Computed values

With AM05, we obtain for AlC2GeHf4 [P-6m2, No. 187] (on the lattice of Ti4AlGeC2) a theoretical VBM–CBM gap of 0.00 eV.
With PBEsol0, we obtain for zinc-blende InAs [F-43m] (-2% biaxial strain in the (001) plane) a theoretical VBM–CBM gap of 0.33 eV. When unstrained InAs (F-43m) is measured, the band gap is 0.35 eV (bulk).
With HSE06@PBE, we obtain for Na3Li3Bi2 [P3m1] a theoretical VBM–CBM gap of 0.63 eV.
Calculations on Al5P2As3 [I-4m2] (-1% uniaxial strain along [100]) with hybrid DFT (HSE06) yield a theoretical VBM–CBM gap of 2.01 eV.
With HSE06@PBE, we obtain for AgBiClN [R3m, No. 160] a theoretical VBM–CBM gap of 1.38 eV.
Calculations on MoSe7TeW3 [P3m1, No. 156] (+2% uniaxial strain along [1-100]) with rev-vdW-DF2 yield a theoretical VBM–CBM gap of 0.61 eV.
With PBE0, we obtain for Ge3Si [P-6m2, No. 187] (+1% uniaxial strain along [0001]) a theoretical VBM–CBM gap of 1.47 eV.
With rev-vdW-DF2, we obtain for Al3B5N8 [Pmm2] a theoretical VBM–CBM gap of 2.67 eV.
Calculations on MgO3Ti [C2/m, No. 12] with TPSS yield a theoretical VBM–CBM gap of 3.73 eV. Experiment gives MgO3Ti (geikielite, R-3) a band gap of 3.7 eV.
Calculations on CO3Pb [R3m, No. 160] with GW (G₀W₀@PBE) yield a theoretical VBM–CBM gap of 4.32 eV. Measurements on CO3Pb (Pnma) find a band gap of 4.4 eV.
Calculations on Ta3AlC2 [P63/mmc] (-2.25% uniaxial strain along [0001]) with vdW-DF-cx yield a theoretical VBM–CBM gap of 0.00 eV.
Calculations on a two-dimensional crystal of Cl6NiRu with DFT (PBEsol) yield a theoretical VBM–CBM gap of 0.43 eV.
Calculations on a sheet of ZrSeTe with hybrid DFT (HSE06) yield a theoretical VBM–CBM gap of 0.82 eV.
With DFT (PBE), we obtain for OSb2Y4 [I4/mmm, No. 139] (on the lattice of Lu4Sb2O) a theoretical VBM–CBM gap of 0.00 eV.
Calculations on a two-dimensional crystal of HfS2 (on the lattice of HfSe2) with hybrid DFT (HSE06) yield a theoretical VBM–CBM gap of 2.53 eV.
With DFT (r2SCAN), we obtain for RhO2 [P42/mnm] (+2.25% uniaxial strain along [110]) a theoretical VBM–CBM gap of 0.00 eV.